Calculated properties

Calculations on tetragonal Nb-Ru-Pt compound NbRu2Pt [No. 123] with r2SCAN yield a DOS at the Fermi level of 0.69 per eV per atom.
Calculations on rhombohedral YNi4P2 (yttrium nickel phosphide) [No. 166] with r2SCAN yield a DOS at the Fermi level of 0.60 per eV per atom.